r2SCAN predicts that an O atom (bonded to 1 In, 1 Ga and 1 Zn; 3.06 Å from the defect) at an O vacancy holding one H (charge -1; as H on metal; the missing O was bonded to 2 Ga and 2 Zn; nearest metals Ga at 1.8 Å, Zn at 2.5 Å, Ga at 2.9 Å, In at 3.3 Å and Zn at 3.5 Å) in low-density amorphous InGaZnO₄ (5.24 g/cm³) (remark: such values missed their lab check; a learned potential made the glass; it may ionize in a larger cell; metals trap two of the electrons, and in HSE06 such forms are almost never as stable as charge +1; includes a lasting rearrangement of the glass) has a quadrupole coupling C_Q of ¹⁷O of 4.92 MHz and a field-gradient asymmetry η of 0.35.